Q: What does r2SCAN+rVV10 with HSE06 band edges give for the point defect Te$_{Ga}$ in Ga$_2$TeS$_2$ (space group I4$_1$md) (defect formation energy minimized over growth conditions) (remark: further charges may be stable)?
A: The formation energy at the VBM for charge state +3 is 1.38 eV, the formation energy at the VBM for charge state +2 is 1.36 eV, the formation energy at the VBM for charge state +1 is 1.34 eV, the formation energy at the VBM for charge state 0 is 2.13 eV, the formation energy at the VBM for charge state -1 is 3.50 eV and the formation energy at the VBM for charge state -2 is 5.62 eV.

Task: estimate the DFT-r2SCAN result for Cu3Au-type Zn$_3$Mn (110) (outermost layer a half-occupied layer of MnZn, subsurface 2 Zn).
Answer: magnetic moment within the atomic spheres of the uppermost Mn atoms 4.17 μ_B

Task: estimate the DFT-HSE06 result for C7H7ClCuN (space group P21/c).
Answer: calculated monolayer band gap 3.32 eV

Q: What does DFT-r2SCAN give for a neutral O vacancy in SrCu2O4 (space group I41/a) (O-rich)?
A: The E$_f$ is 1.95 eV.